Computed values

Compound; Space group; System; Theory; Remark; Result
W; Im-3m; randomly placed Ti atoms on W sites, 12.0 per 100 lattice sites, atoms at rest, averaged over directions; LDA + Kubo-Greenwood on PBEsol geometries; "the extrapolation to zero broadening is over 20% unsure; spin-orbit coupling, which is left out, would probably raise it"; "residual resistivity 10.9 μΩ cm; residual resistivity per defect concentration 0.91 μΩ cm per % of sites"
amorphous Ru72W18N10; -; melt-quenched, atoms at rest; r²SCAN + Kubo-Greenwood on PBEsol geometries; "this method missed its lab check on glasses; a learned potential made the glass"; residual resistivity 115 μΩ cm
Ru; P63/mmc; randomly placed Cu atoms on Ru sites, 12.0 per 100 lattice sites, atoms at rest, averaged over directions; PBEsol + Kubo-Greenwood; -; "residual resistivity 48.9 μΩ cm; residual resistivity per defect concentration 4.1 μΩ cm per % of sites"
amorphous-phase Mo₃₆Si₂₄N₄₀; -; melt-quenched, static structure; r²SCAN + Kubo-Greenwood on PBEsol geometries; "this method missed its lab check on glasses; the true value may be far higher, owing to localization; glasses richer in Si come out far too low; quenched so fast that a real film may be bonded otherwise; a learned potential made the glass"; residual resistivity 410 μΩ cm